When a surface Zr atom (bonded to 6 O; 1.8 Å below the adsorbate-free surface's top heavy atom) beside reacted HfCp(NMe2)3 (turned into C11H24HfN3 (with H from the slab, on O)) on hydroxylated (-111) surface of monoclinic ZrO2 with 4.5 bridging OH groups per nm² (at a coverage of 0.75/nm²) is calculated with r²SCAN+rVV10 (remark: other products may be lower), the length of the shortest zirconium–oxygen bond is 2.09 angstrom and the max. Zr-O bond distance is 2.14 angstrom.
We ran rev-vdW-DF2//r²SCAN+rVV10 on the reaction O-H* + O-BCl2* → (O)2BCl* + HCl (later ligand exchange; following O-H* + BCl3 → O-BCl2* + HCl; the grafted B is bonded to one O and one OH of the surface) on amorphous SiO2 surface with an OH density of 4.1 nm⁻² (A = 1.45 nm² per surface cell) (remark: not checked against measurements; one patch of a glass that a learned potential made) and found that its ΔE_rxn (separated products) is -0.12 eV, its reaction energy to the adsorbed products, before desorption is -0.35 eV and its energy required to desorb the gaseous product is 0.24 eV.
We ran LAK on r²SCAN geometries on an O atom (bonded to 2 In and 1 Ga; 3.41 Å from the defect) at interstitial H (charge +1; as a hydroxyl; nearest metals Zn at 2.6 Å, In at 2.7 Å, In at 2.8 Å, Ga at 3.2 Å and Ga at 3.2 Å) in amorphous InGaZnO4 of low density (5.53 g/cm³) (remark: such values missed their lab check; a learned potential made the glass; includes a lasting rearrangement of the glass) and found that its ¹⁷O quadrupolar coupling constant C_Q is 4.51 MHz.
We ran r²SCAN+rVV10 on GaN:Sc (layered hexagonal, planarity enforced, 25% of all cation sites, alternate (0001) planes doped) (fully relaxed Ga36Sc12N48 supercell) and found that its mean atomic charge of Ga from Bader analysis is 1.68 e, its mean atomic charge of Sc from Bader analysis is 1.90 e and its mean atomic charge of N from Bader analysis is -1.74 e.
When H2 adsorbed on a-Si3N4 with chemisorbed WCl4 (NH2: 4.3 nm⁻², NH: 4.3 nm⁻², formed via N-H* + WCl5 → N-WCl4* + HCl) (at a gas pressure of 10 Pa, in a 1.16 nm² simulation cell) is calculated with transition-state theory on HSE06-D3(BJ)//r²SCAN+rVV10 (remark: not checked against measurements; one patch of a glass that a learned potential made; the slab has a lower form), the log10(θ) at adsorption-desorption equilibrium for the intact molecule, 250 °C, reactions ignored is -8.0.
We ran r²SCAN on an O atom (bonded to 2 Ga and 1 Zn; 2.14 Å from the defect) at interstitial H (charge -1; as a hydroxyl; nearest metals Ga at 2.5 Å, Ga at 2.6 Å, Ga at 2.6 Å, Ga at 2.7 Å and Ga at 2.8 Å) in amorphous GaZnO_x (Ga/Zn = 5/1) (remark: such values missed their lab check; a learned potential made the glass; metals trap two of the electrons, and in HSE06 such forms are almost never as stable as charge +1) and found that its ¹⁷O quadrupolar coupling constant C_Q is 3.84 MHz and its EFG asymmetry parameter η is 0.24.
We ran ωB97M-V//ωB97X-D3(BJ) on the gas-phase dissociation AlMe3(thf) → AlMe2(thf) + CH3 (thf: tetrahydrofuran) (remark: not checked against measurements) and found that its D_0 is 3.83 eV.
When [Si(C2H3O2)(OH)4]⁻ in aqueous solution (trigonal bipyramidal, singlet, ligand bound by 1 carboxyl O; ligand, in any protonation state: acetate) is calculated with B3LYP-D4/C-PCM with no outer waters, the d(O–H) of the most positively charged hydrogen is 0.968 angstrom, the zero-point energy is 286.2 kJ/mol and the Si coordination number is 5.
We ran r²SCAN+rVV10 on polar orthorhombic (Pca21) ZrO2 with In on 6.25% of the cation sites and Ta on 6.25% of the cation sites (stress-free, one quasi-random Zr28In2Ta2O64 cell) and found that its average Born effective charge of In is 3.70 e, its average Born effective charge of Zr is 5.38 e, its average Born effective charge of Ta is 6.28 e and its average Born effective charge of O is -2.66 e.
We ran ωB97X-D3(BJ) on gaseous OsS (name: osmium monosulfide) and found that its r(Os-S) is 2.067 angstrom.
When a freestanding 1.1 nm (100) film of CoSi in P213 (20 atomic layers, both surfaces Co/Si-terminated and cleaved 0.87 Å above the next Co/Si layer) is calculated with PBEsol on rescaled r²SCAN geometries (remark: functionals differ widely on its moments), the electronic density of states at the Fermi energy, N(EF) is 0.649 states/(eV atom).
We ran BEEF-vdW on rev-vdW-DF2 geometries on an ordered monolayer of the thiol C11H25NS (R-SH → RS* + H*, R = 11-aminoundecyl, H* on a surface anion) on clean Cu2O(111) (remark: this kind of calculation missed its lab check; a non-stoichiometric surface may be more stable; at one density or more, the molecules pull a cation off the surface, and may etch it; at one density or more, includes a rearrangement of the surface) and found that its preferred areal density based on per-molecule energy (3.23 versus 4.84) is 3.23 molecules/nm².
We ran harmonic transition-state theory on RPBE//rev-vdW-DF2 on the decomposition of surface-bound SiH2I to surface-bound SiH2 and iodine adatom on Mo(110) (remark: the saddle is mainly another motion than the bond's breaking) and found that its log10 kf(200 °C) in s⁻¹ is 6.9, its log10 kf(300 °C) in s⁻¹ is 7.9, its log10 kf(400 °C) in s⁻¹ is 8.5 and its base-10 logarithm of the per-site reverse rate constant in s⁻¹ at 300 °C and unit coverages is -3.2.
We ran r²SCAN + T-matrix and Boltzmann transport on the As interstitial (As_i) in c-Si (charge state +1, free-carrier scattering neglected) (remark: this method missed its lab check on dopants that give free carriers) and found that its lattice thermal conductivity at 300 K for a defect concentration of 1 × 10¹⁷ cm⁻³ is 164 W/m·K, its lattice thermal conductivity at 300 K for a defect concentration of 1 × 10¹⁸ cm⁻³ is 155 W/m·K, its phonon contribution to the thermal conductivity at 300 K with 1 × 10¹⁹ defects per cm³ is 119 W/m·K and its κph (T = 300 K, N_def = 1 × 10²⁰ cm⁻³) is 57.1 W/m·K.
When a Si atom (in H7NSi3; bonded to 2 H and N, and to Co of the surface; one of 2 alike) of reacted trisilylamine (split into H7NSi3 (on Co and Si), H (on Co) and H (on Co and Si)) on adsorbate-free CoSi2(111) cut to expose an intact Si-Co-Si sandwich layer (at a coverage of 0.91/nm²) is calculated with r²SCAN ΔSCF on r²SCAN+rVV10 geometries (remark: its lab check passed, but had no case like this; other products may be lower), the Fermi-referenced Si 2p3/2 XPS binding energy calibrated to a single measured peak is 100.34 eV, the Si 2p3/2 chemical shift referenced to the substrate's own Si 2p3/2 line is 0.95 eV, the initial-state contribution to the substrate-referenced silicon 2p3/2 binding-energy shift is 0.19 eV and the relaxation contribution to the Si 2p3/2 chemical shift with respect to the substrate peak is 0.76 eV.
We ran r²SCAN+rVV10 on one N2 molecule in P-doped silica glass (PSG, atomic P/Si = 1/8, Si32P4O74 supercell) (energetically preferred site in one glass model, centered 2.73 Å from the nearest atom of the unperturbed network, closest approach N–O at 2.74 Å, guest at rest) (remark: the glass is a bond-switching model) and found that its q_Bader(molecule) is -0.01 e, its bond length of the molecule is 1.111 angstrom, its maximum displacement d_max of any glass atom is 0.14 angstrom and its strain energy stored in the glass is 0.03 eV.
When a P–H defect pair (P_Se–H_i) in 2H-WSe2 (2H polytype, at the measured lattice, charge 0, C3v symmetry, local vibrational mode: the 3rd highest of 4) is calculated with RPBE, the harmonic wavenumber is 402 cm-1.
When the Σ59 (553)[1-10] symmetric tilt grain boundary in CsCl-type RhAl is calculated with r²SCAN, the shortest Al–Al interatomic distance is 2.54 angstrom, the nearest-neighbour Al–Rh spacing (minimum) is 2.38 angstrom and the shortest Rh–Rh interatomic distance is 2.80 angstrom.
When an O atom (bonded to 2 In and 1 Ga; 3.86 Å from the defect) at interstitial H (charge +1; as a hydroxyl; nearest metals In at 2.7 Å, In at 2.7 Å, Ga at 2.8 Å, In at 2.8 Å and In at 2.9 Å) in amorphous InGaO_x (In/Ga = 1/1) is calculated with LAK on r²SCAN geometries (remark: such values missed their lab check; a learned potential made the glass; includes a lasting rearrangement of the glass), the ¹⁷O quadrupolar coupling constant C_Q is 4.46 MHz.
We ran r²SCAN + Boltzmann transport with a constant mean free path on ZrCuSiAs in P4/nmm (crystal structure from r2SCAN) (remark: not checked against measurements) and found that its orbital contribution to the transverse MR ratio (3-axis avg., B·λ = 100 T·nm) is 2.4 %, its orbital contribution to the transverse MR ratio (3-axis avg., B·λ = 1000 T·nm) is 97 %, its longitudinal orbital magnetoresistance Δρ/ρ at Bℓ = 100 T nm, averaged over three axes is 1.4 % and its longitudinal orbital magnetoresistance Δρ/ρ at Bℓ = 1000 T nm, averaged over three axes is 46 %.
When the first transition state in the aqueous cleavage of the Si-C bond of SiF3-CH3 (a cluster model of a low-k organosilicate) by HF (1 further explicit water, etchant at 1 mol/L, associative path; at this point: Si-F forms and H transfer) is calculated with ωB97M-V/SMD//B3LYP-D4, the Si-C Wiberg bond order (bond to the leaving group) is 0.82, the q_IAO(central Si) is 1.97 e, the leaving-carbon IAO charge is -0.94 e and the Wiberg index of the developing Si···F bond is 0.27.
When the gas-phase reaction Cr(C2H4)(CO)5 → Cr(C2H4)(CO)4 + CO is calculated with PBE0-D3(BJ) (remark: this method missed its lab check), the bond strength as the dissociation enthalpy at T = 298 K is 143.6 kJ/mol and the reaction entropy at 298 K and 1 bar is 163 J/(mol K).
We ran B3LYP-D4/C-PCM with 12 explicit outer waters on the dication [Y(NH3)(OH)(H2O)6]²⁺ in water (dodecahedral, S = 0) and found that its avg. d(Y–NH3) is 2.511 angstrom, its mean Y–OH bond distance is 2.269 angstrom, its d_avg(Y–OH₂) is 2.447 angstrom, its total number of HBs donated to the outer solvating waters is 11 and its number of hydrogen bonds accepted from outer-sphere water molecules is 5.
We ran rev-vdW-DF2 on NH2 adlayer on the N/Ti-terminated TiN(100) surface (in-plane cell area 1.07 nm²) (remark: not checked against measurements; the surface itself rearranges; at best metastable in rev-vdW-DF2; a forced packing, past saturation) and found that its mean energy of formation per adsorbate from NH3(g) and H2(g) at 13.0 per nm² is 0.15 eV.
When Cl on O's site in beta-Ga2O3 in C2/m (threefold (two octahedral Ga neighbors) O site, charge +1) is calculated with HSE06, the Cl self-force constant along the softest principal axis is 7.0 eV/Å², the intermediate principal on-site spring constant k_mid of chlorine is 8.4 eV/Å² and the on-site force constant of Cl along the stiffest direction is 14.9 eV/Å².
We ran rev-vdW-DF2 on a substitutional I atom in the top layer of Rh(111) (relaxed I position: off-site) (remark: this method missed its lab check on pure metals) and found that its I_Rh defect formation energy with chemical potentials fixed by gas-phase HI minus ½ H2 for I and the elemental solid for Rh is -1.09 eV and its energy of the impurity at this site relative to the same kind of site 4.3 Å deep (negative means more stable here) is -3.33 eV.
When the gas-phase reaction TaF4(OEt) → TaHF4 + MeCHO is calculated with PBE0-D3(BJ) (remark: not checked against measurements), the ΔH(298 K) of reaction is 231.1 kJ/mol and the reaction entropy at 298 K and 1 bar is 160 J/(mol K).
We ran optB88-vdW//r²SCAN+rVV10 on the reaction O-H* + Hf(NEtMe)4 → O-Hf(NEtMe)3* + HNEtMe (Hf(NEtMe)4 = tetrakis(ethylmethylamido)hafnium) at a full inhibitor layer of acetylacetone (enol) (bound by Hacac + OH* → C5H7O2* + H2O; 3.3 per nm²) on amorphous HfO2 surface with an OH density of 6.7 nm⁻² (A = 1.19 nm² per cell) (remark: not checked against measurements; a surface atom is drawn up, over an unknown barrier; an unconfirmed saddle; one patch of a glass that a learned potential made) and found that its energy of the transition state with respect to the separated reactants is 0.90 eV and its ETS(inhibited) − ETS(uninhibited), each at its best site is 3.08 eV.
We ran ωB97M-V//PBE0-D3(BJ) on the gas-phase reaction InMe2F → InMeF + Me (remark: not checked against measurements) and found that its bond strength as the dissociation enthalpy at T = 298 K is 265.6 kJ/mol, its Gibbs free energy change of the reaction at 298 K and 1 bar is 220 kJ/mol, its Gibbs free energy change of the reaction at 500 K and 1 bar is 188 kJ/mol and its Gibbs free energy change of the reaction at 700 K and 1 bar is 155 kJ/mol.
When the gas-phase reaction Hf(CH3)2Cp2 + cyclo[CH2SiH2CH2SiH2] → Hf(CH2SiH2CH2SiH2CH3)(CH3)Cp2 (second reactant: a molecular model of a carbosilane ring of two Si; surface modeled: a low-k organosilicate) is calculated with PW6B95-D3(BJ)//ωB97X-D3(BJ) (remark: not checked against measurements; another of the model's groups binds in the highest saddle, which may lie too low), the activation enthalpy at 298 K relative to the separated reactants on the singlet surface is 126.4 kJ/mol.
When the initial uptake of bis(2,4-dimethylpentadienyl)ruthenium after the inhibitor aniline (100 Pa; a full layer wherever it stays) on bare Ru(0001) versus amorphous Si3N4 with 4.3 NH2 and 4.3 NH per nm² (precursor at 10 Pa) is calculated with transition-state theory on optB88-vdW//r²SCAN+rVV10 (no better than guessing on published processes) (remark: r2SCAN+rVV10 missed its lab check on sticking probabilities; first steps on ideal surfaces, not a film's selectivity; one patch of a glass that a learned potential made; the slab has a lower form; this approach missed its lab check on selectivity; uptake on Ru(0001) may be too high), the log10[uptake rate on Ru(0001) / uptake rate on Si3N4] at 150 °C is 5.3, the log10[uptake rate on Ru(0001) / uptake rate on Si3N4] at 250 °C is 2.6 and the log10[uptake rate on Ru(0001) / uptake rate on Si3N4] at 350 °C is 1.2.
We ran r²SCAN+rVV10 on the reaction La-O + H2O → La-OH + H-O of one molecule with one La-O bond in amorphous La2Si2O7 (at one 2.16 Å bond picked for a low transition state, with the attacked La bonded to 6 O, and the leaving O to 3 La at angles of 127° and 138° to the bond, in the product) (remark: a learned potential made the glass; other bonds change too; the attacked bond doesn't fully break) and found that its separation between the La under attack and the departing O is 2.44 angstrom, its La–O distance (attacked atom to the molecule's O) is 2.34 angstrom, its distance between the O of the molecule and the transferred H is 2.98 angstrom and its distance d(O–H) between the leaving and transferred atoms is 0.98 angstrom.